Simulation summary

Formula, Space group, Functional, Result
Ir₂LaO₆, #162, r2SCAN, maximum magnetic moment on an individual atom 0.63 μB; Js 0.00 T; energy gain of the FM state over the most stable alternative spin configuration -7 meV per magnetic atom
Ag₂CdGeS₄, #82, r2SCAN+rVV10, formation energy from the elements -0.43 eV atom⁻¹